DFT results

Task: estimate the DD-PBE0 result for LuInGa2N4 (P3m1).
Answer: computed smallest direct gap 1.993 eV